Calculated properties

formula, system, functional, remark, "energy of the initial state relative to the neutral dangling bond alone, H2 in the gas and an electron at the conduction edge of Si [eV]"
Si dangling bond back-bonded to two Si and one O near the HfO₂/Si(001) interface, "0.6 Å into the Si from interface 2, the lower (001) face of Si against HfO2, total charge -1, reaction: Si-H + H in a bond of the channel → bare Si + H2", hybrid DFT (HSE06), one path at one site in one model; the bonds that change differ from those named; an end point may not be fully relaxed; the reactants have a lower arrangement; this method missed its lab check, -0.15